{"compound": "PbCl2-type thorium disulfide", "method": "r2SCAN + spin-orbit coupling", "intrinsic thermopower at 600 K with a scattering rate proportional to the density of states [uV/K]": -160}
{"compound": "RbGdMnTe3", "space_group": "Cmcm", "method": "r2SCAN meta-GGA", "Néel point [K]": 75, "T_MFA [K]": 169, "magnon bandwidth W [meV]": 21}
{"compound": "AgPtIrO₆ (silver platinum iridium oxide)", "space_group": "P-31c", "method": "r2SCAN meta-GGA", "asymmetry parameter of the electric field gradient at Ag": 0.42, "V_zz(Ir) [×10²¹ V/m²]": 8.22, "asymmetry parameter of the electric field gradient at Ir": 0.14, "abs(C_Q) for Ir [MHz]": 162, "highest NQR transition frequency for Ir [MHz]": 81.4}
{"compound": "Hf-Zr-Mn-Co compound HfZrMnCo", "space_group": "F-43m", "method": "r2SCAN + spin-orbit coupling", "MAE/V [MJ/m³]": 1.06, "MCA energy [meV per magnetic atom]": 0.21}
{"compound": "Sc-Fe-Ag compound Sc₄FeAg₃", "space_group": "P4/mmm", "method": "r2SCAN meta-GGA", "mean spins by Hirshfeld partitioning (Fe) [μB]": 2.13}
{"compound": "cubic TaIr₃(100) grown on tetragonal TaP(001)", "method": "r2SCAN+rVV10", "remark": "the work of separation and contact potential missed their lab checks", "work of separation [J/m^2]": 4.36, "work function difference (TaIr₃ minus TaP) [eV]": 0.66}
{"compound": "K₃BiF₇ (potassium bismuth fluoride)", "space_group": "Cm", "method": "r2SCAN meta-GGA", "atomic volume [Å^3/atom]": 18.3}
{"compound": "Rb3Ag2CuCl8", "space_group": "C2/m", "method": "r2SCAN+rVV10", "formation energy [eV/atom]": -1.37}
{"compound": "ordered Mg₀.₇₅Hg₀.₂₅O", "space_group": "Cmmm", "system": "mercury-on-magnesium antisite defect, 4f (0.25, 0.25, 0.5), μ_i fixed by equilibrium with the decomposition products", "method": "r2SCAN with HSE06 band edges", "charge-state 0 formation energy (E_F at the VB maximum) [eV]": 0.21}
{"compound": "LaScC", "space_group": "Pmmn", "method": "r2SCAN+rVV10", "plasma frequency [eV]": 1.53, "RMS Fermi velocity [×10⁵ m/s]": 1.72, "resistivity–mean free path product (ρλ) [×10⁻¹⁶ Ω m²]": 39.6, "lowest plasma frequency ω_p [eV]": 1.00, "ω_p,max [eV]": 1.87, "figure of merit ρλ along the optimal transport axis [×10⁻¹⁶ Ω m²]": 27.8}
{"compound": "Au₂BiGe", "space_group": "R-3m", "system": "197Au nuclear gamma resonance (NGR) spectrum", "method": "r2SCAN meta-GGA", "electric quadrupole splitting at the gold nucleus [mm/s]": 0.18, "V_zz(Au) [×10²¹ V/m²]": 1.65, "asymmetry parameter of the electric field gradient at Au": 0.00}
{"compound": "monoammine yttrium borohydride", "space_group": "Cmc2₁", "system": "valence-band holes", "method": "HSE06 + spin-orbit coupling", "maximum PF/τ at 600 K [×10¹⁰ W/(m K² s)]": 26, "maximum PF/τ at 900 K [×10¹⁰ W/(m K² s)]": 32}